We ran r2SCAN meta-GGA on the (010) IrSbS surface [Pca2$_{1}$, #29] (12.0 Å film) and found that its conduction band minimum below the vacuum level is 4.56 eV.
When the (010) Ag$_{2}$CdSiS$_{3}$Se surface [Cm, #8] (11.7 Å film) is calculated with r²SCAN+rVV10, the conduction band minimum below the vacuum level is 4.39 eV.
We ran DFT (PBEsol) on the (100) CdZnSSe surface [Pmn2$_{1}$, #31] (8.1 Å film) and found that its conduction band minimum below the vacuum level is 4.02 eV.
When the (110) surface of HfWO4 [I41md] (9.6 Å film) is calculated with DFT-LDA, the conduction band minimum below the vacuum level is 4.53 eV.
When the (100) Sc$_{5}$Ga$_{2}$N$_{7}$ surface [C2/m, #12] (9.8 Å film) is calculated with r2SCAN meta-GGA, the conduction band minimum below the vacuum level is 3.73 eV.
We ran rVV10 on an atomically thin sheet of Nb$_{2}$Sn$_{3}$S$_{10}$ [C2/m, #12] (1 layer) and found that its conduction band minimum below the vacuum level is 5.73 eV.
We ran rVV10 on an atomically thin sheet of SnGeBi$_{4}$Te$_{8}$ [P2/m, #10] (1 layer) and found that its conduction band minimum below the vacuum level is 4.50 eV.
When the (110) Fr$_{2}$ScInCl$_{6}$ surface [Fm$\bar{3}$m, #225] (11.6 Å film) is calculated with r2SCAN meta-GGA, the conduction band minimum below the vacuum level is 3.36 eV.